Simulation summary

| Formula | Case | Functional | Remark | Result |
|---|---|---|---|---|
| bare (1-102)-oriented α-Al2O3 substrate | ordered monolayer of the phosphonic acid C10H6F17O3P (R-PO(OH)2 → RPO3H* + H*, R = 1H,1H,2H,2H-perfluorodecyl, H* on a surface anion) | r²SCAN+rVV10 on rev-vdW-DF2 geometries | not checked against measurements; a small difference, which magnifies errors; at one density or more, protons moved, so the layer isn't quite the equation's product | reaction energy per additional molecule as coverage goes from 2.05 to 2.74 nm⁻² (negative if favourable) -5.2 eV; reaction energy per additional molecule as coverage goes from 2.74 to 3.08 nm⁻² (negative if favourable) -5.3 eV |
| bare Al(111) surface | ordered monolayer of the sulfonic acid C12H26O3S (R-SO3H → RSO3* + ½ H2, R = dodecyl) | BEEF-vdW on rev-vdW-DF2 geometries | not checked against measurements; a thicker slab binds a little more weakly; a small difference, which magnifies errors | reaction energy per additional molecule as coverage goes from 3.63 to 4.15 nm⁻² (negative if favourable) -1.6 eV; reaction energy per additional molecule as coverage goes from 4.15 to 4.84 nm⁻² (negative if favourable) -0.7 eV |
| clean rutile TiO2(110) | ordered monolayer of the carboxylic acid C12H22O2 (R-COOH → RCOO* + H*, R = undec-10-enyl, H* on a surface anion) | BEEF-vdW on rev-vdW-DF2 geometries | not checked against measurements; sensitive to the slab's thickness; a small difference, which magnifies errors; at one density or more, protons moved, so the layer isn't quite the equation's product | reaction energy per additional molecule as coverage goes from 2.61 to 3.49 nm⁻² (negative if favourable) -1.7 eV |
| Si(110), with one H on each top Si atom | ordered monolayer of the alkyne C8H6 (Si-H* + R-C≡CH → Si-CH=CHR*, R = phenyl) | BEEF-vdW on rev-vdW-DF2 geometries | not checked against measurements; a small difference, which magnifies errors | reaction energy per additional molecule as coverage goes from 3.19 to 4.79 nm⁻² (negative if favourable) -1.9 eV |
| bare CoSi2(111), ending in a Si-Co-Si trilayer | ordered monolayer of the carboxylic acid C7H6O2 (R-COOH → RCOO* + ½ H2, R = phenyl) | r²SCAN+rVV10 on rev-vdW-DF2 geometries | not checked against measurements; a small difference, which magnifies errors | reaction energy per additional molecule as coverage goes from 3.28 to 4.10 nm⁻² (negative if favourable) -3.2 eV |
| bare monoclinic ZrO2(-111) | ordered monolayer of the carboxylic acid C12H22O2 (R-COOH → RCOO* + H*, R = undec-10-enyl, H* on a surface anion) | optB88-vdW on rev-vdW-DF2 geometries | not checked against measurements; a small difference, which magnifies errors | reaction energy per additional molecule as coverage goes from 2.25 to 4.51 nm⁻² (negative if favourable) -2.8 eV |
| bare β-Ga2O3(010) | ordered monolayer of the thiol C12H26S (R-SH → RS* + H*, R = dodecyl, H* on a surface anion) | r²SCAN+rVV10 on rev-vdW-DF2 geometries | not checked against measurements; the uncoated surface has a lower, rebuilt form; a small difference, which magnifies errors | reaction energy per additional molecule as coverage goes from 1.46 to 2.91 nm⁻² (negative if favourable) -2.9 eV |
| clean rutile GeO2(110) | ordered monolayer of the sulfonic acid C8H18O3S (R-SO3H → RSO3* + H*, R = octyl, H* on a surface anion) | r²SCAN+rVV10 on rev-vdW-DF2 geometries | not checked against measurements; sensitive to the slab's thickness; a small difference, which magnifies errors | reaction energy per additional molecule as coverage goes from 2.80 to 3.74 nm⁻² (negative if favourable) -1.6 eV |
| bare TiN(100) | ordered monolayer of the sulfonic acid C4H10O3S (R-SO3H → RSO3* + ½ H2, R = butyl) | r²SCAN+rVV10 on rev-vdW-DF2 geometries | not checked against measurements; a small difference, which magnifies errors | reaction energy per additional molecule as coverage goes from 3.20 to 3.74 nm⁻² (negative if favourable) -2.6 eV; reaction energy per additional molecule as coverage goes from 3.74 to 4.48 nm⁻² (negative if favourable) -3.2 eV |
| bare Ta(110) surface | ordered monolayer of the phosphonic acid C11H25O4P (R-PO(OH)2 → RPO3H* + ½ H2, R = 11-hydroxyundecyl) | optB88-vdW on rev-vdW-DF2 geometries | not checked against measurements; a small difference, which magnifies errors | reaction energy per additional molecule as coverage goes from 3.72 to 4.35 nm⁻² (negative if favourable) -5.2 eV; reaction energy per additional molecule as coverage goes from 4.35 to 5.21 nm⁻² (negative if favourable) -3.4 eV |
| bare (10-10) surface of GaN | ordered monolayer of the carboxylic acid C13H10O2 (R-COOH → RCOO* + H*, R = biphenyl-4-yl, H* on a surface anion) | optB88-vdW on rev-vdW-DF2 geometries | not checked against measurements; a small difference, which magnifies errors | reaction energy per additional molecule as coverage goes from 2.43 to 3.04 nm⁻² (negative if favourable) -5.0 eV; reaction energy per additional molecule as coverage goes from 3.04 to 4.06 nm⁻² (negative if favourable) -3.4 eV |
| bare Ti(0001) surface | ordered monolayer of the phosphonic acid C8H19O3P (R-PO(OH)2 → RPO3H* + ½ H2, R = octyl) | r²SCAN+rVV10 on rev-vdW-DF2 geometries | not checked against measurements; r2SCAN+rVV10's magnetism here may be an artefact; a small difference, which magnifies errors; at one density or more, a packing with broken molecules is lower, so the layer may not last; at one density or more, without spin, though the layer may be magnetic; at one density or more, a packing that reacted further is lower, so the layer may not last | reaction energy per additional molecule as coverage goes from 3.37 to 3.85 nm⁻² (negative if favourable) -4.2 eV |